First-principles data

Calculations on lithium vanadium sulfide (Li3VS4) (#215) with r2SCAN+rVV10 shifted to the HSE06 gap yield a refractive index at long wavelengths of 2.02, an electronic permittivity of 4.06, a refractive index at 589 nm of 2.15, a Abbe number of 9.3, an onset of direct absorption at 1 per μm of 3.47 eV and a calculated onset above band gap of 0.49 eV. Calculations on CaAlGeF (P4/nmm) with r2SCAN shifted to the HSE06 gap yield a refractive index at long wavelengths of 3.27, an electronic permittivity of 10.7, a refractive index at 589 nm of 3.87, a birefringence at long wavelengths of 0.490, a birefringence at 589 nm of 0.876 and an onset of direct absorption at 1 per μm of 1.57 eV. Calculations on zirconium palladium bismuth antimonide (Zr3Pd4Bi2Sb2) (#121) with r2SCAN shifted to the HSE06 gap yield a refractive index at long wavelengths of 4.22, an electronic permittivity of 17.8, a refractive index at 589 nm of 5.13, a birefringence at long wavelengths of 0.036, a birefringence at 589 nm of 0.555 and an onset of direct absorption at 1 per μm of 1.42 eV. With r2SCAN+U shifted to the HSE06 gap, we obtain for CaLaCoFeO6 (Pc) a refractive index at long wavelengths of 3.03, an electronic permittivity of 9.21, a refractive index at 589 nm of 2.68, a birefringence at long wavelengths of 0.026, a birefringence at 589 nm of 0.076 and an onset of direct absorption at 1 per μm of 1.83 eV. Calculations on AuCsSiH6 (#1) with r2SCAN shifted to the HSE06 gap yield a refractive index at long wavelengths of 1.79, an electronic permittivity of 3.21, a refractive index at 589 nm of 1.84, a birefringence at long wavelengths of 0.063, a birefringence at 589 nm of 0.067 and a Abbe number of 23. With r2SCAN+U shifted to the HSE06 gap, we obtain for AgCuFeO4 (C2/m) a refractive index at long wavelengths of 3.39, an electronic permittivity of 11.5, a refractive index at 589 nm of 2.86, a birefringence at long wavelengths of 0.990, a birefringence at 589 nm of 1.215 and an onset of direct absorption at 1 per μm of 1.19 eV. With r2SCAN+U shifted to the HSE06 gap, we obtain for rubidium hexafluorocobaltate(III) (#12) a refractive index at long wavelengths of 1.47, an electronic permittivity of 2.17, a refractive index at 589 nm of 1.49, a birefringence at long wavelengths of 0.014, a birefringence at 589 nm of 0.015 and a Abbe number of 48. With r2SCAN+rVV10 shifted to the HSE06 gap, we obtain for potassium actinium neptunium sulfide (K4Ac3NpS8) (#166) a refractive index at long wavelengths of 2.10, an electronic permittivity of 4.41, a refractive index at 589 nm of 2.23, a birefringence at long wavelengths of 0.144, a birefringence at 589 nm of 0.230 and an onset of direct absorption at 1 per μm of 2.38 eV.